Simulation summary

When CdMg3SSeTe2 (space group Cm, monoclinic) (at 2 GPa) is calculated with r2SCAN meta-GGA (remark: without LO-TO splitting), the highest zone-center phonon is 332 cm-1.
We ran DFT (PBEsol) on Al3IrMo3Ru (space group P3m1, trigonal) and found that its elastic constant C33 is 373.0 GPa, its elastic constant C44 is 74.66 GPa, its Poisson's ratio (Hill average) is 0.319, its longitudinal speed of sound in a polycrystal is 6.032 km/s, its transverse speed of sound in a polycrystal is 3.111 km/s and its elastic Debye temperature is 416.9 K.
When Sr6SiGeO2 (space group Imm2) (at 2 GPa) is calculated with HSE06 hybrid DFT, the calculated band gap is 0.53 eV.
We ran PET-MAD-S 1.6 (machine-learned potential) on CdHgSeTe (space group Cm, monoclinic) and found that its shear modulus (Hill average) is 13.26 GPa, its Young's modulus (Hill average) is 36.02 GPa, its Poisson's ratio (Hill average) is 0.358, its longitudinal speed of sound in a polycrystal is 2.992 km/s, its transverse speed of sound in a polycrystal is 1.407 km/s and its elastic Debye temperature is 148.2 K.
When SiGe (space group R-3m) (+1% biaxial strain in the (11-20) plane) is calculated with PET-OMat-S (machine-learned potential), the energy relative to the unstrained cell is 2.223 meV/atom and the mean in-plane stress, positive in tension is 1.615 GPa.
When Bi2SSb2SeTe4 (space group Cm, monoclinic) (-2% uniaxial strain along [001]) is calculated with r²SCAN+D3(BJ), the calculated smallest direct gap is 0.618 eV.
When CaCo2Si2 (space group I4/mmm, tetragonal) (+2.4% biaxial strain in the (001) plane) is calculated with DFT (PBEsol) (remark: without LO-TO splitting), the highest zone-center phonon is 380 cm-1.
We ran HSE06 hybrid DFT on C15 HfV2 (space group Fd-3m) and found that its calculated band gap is 0.00 eV. In the lab, HfV2 (Fd-3m) shows a band gap of 0 eV (C15 Laves (MgCu2 type), a metal, no gap).